Compound & Symmetry & Case & Functional & Remark & Result \\
\hline
Pr$_3$O$_4$Br & No. 63 & - & r²SCAN & - & electronic part of the relative permittivity (ε$_{el}$) 3.89; wavenumber of the lowest optical phonon at the Γ point 25 1/cm; maximum phonon frequency ω$_{max}$ at Γ (with NAC) 589 1/cm \\
pyrochlore Lu$_2$Ti$_2$O$_7$ & - & - & r²SCANh & - & magnetic moment per atom 0.00 μ_B/atom \\
Nb$_2$Mn$_3$Ni & No. 194 & - & r²SCAN & - & shear modulus 94 GPa; Young's modulus E 228 GPa \\
Au$_3$Ge & No. 139 & - & Meep, on r²SCAN & - & extinction ratio of the wire-grid polarizer at 193 nm 14.8 dB; optical transmittance of the wire grid at a wavelength of 193 nm 26 % \\
IrVO$_5$ & No. 62 & - & r²SCAN+U & the magnetic order is undecided & magnetic moment per atom 0.00 μ_B/atom \\
KTlSe & No. 11 & - & r²SCAN with the gap of HSE06, with independent particles & - & k$_{film}$(193 nm) 1.44; film refractive index at 193 nm 1.27 \\
CuAlSnS$_4$ & No. 91 & - & r²SCAN+rVV10 & - & formation energy from the elements -0.80 eV per atom \\
Ta$_2$Ni$_3$Si Laves phase & - & wavelength: 633, thickness: 10 & GGA-PBEsol & - & colour coordinate b* 1; chroma √(a*² + b*²) 1; solar absorptance of a flat surface 40 %; visible light transmission (VLT) at 10 nm film thickness 21 %; hyperbolic bandwidth 0.00 eV; reflectivity difference ΔR between polarisations at λ = 633 nm 14 points \\